Calculated properties

YFe4Sn4Ge2 in I-42m
functional: DFT-PBE
V/N: 18.0 A^3/atom

Al1 As5 Bi1 Ga5 in P3m1
functional: GFN1-xTB (tight binding)
V/N: 25.7 A^3/atom

C2 Nb1 Ta1 in P6̄m2
functional: PET-OMAD-S (machine-learned potential)
V/N: 12.9 A^3/atom

TiCoSi in P-62m
functional: DFT-r2SCAN
V/N: 12.7 A^3/atom